According to r2SCAN+rVV10, the surface obtained from bare rutile TiO2(110) by removing 5.2 O per nm² and incorporating 2 Br for every O lost (surface area of 1.15 nm² per cell) (remark: a rebuilt layer, which a real surface needn't reach; from a provisional projection; sensitive to the slab's thickness) has an average ICOHP of the Br-Ti bonds for added Br coordinated to 2 Ti of -2.57 eV and an average covalent bond order ICOBI between Br and Ti for newly added Br bonded to 2 Ti of 0.51.
At the r2SCAN+rVV10 level, initially bare tetragonal SrTiO3(001), TiO2-ended, after replacing 0.8 O per nm² by 2 Br each (1.21 nm² cell) (remark: from a provisional projection) shows an average ICOHP of the Br-Ti bonds for added Br coordinated to 1 Ti of -4.06 eV and an average covalent bond order ICOBI between Br and Ti for newly added Br bonded to 1 Ti of 0.91.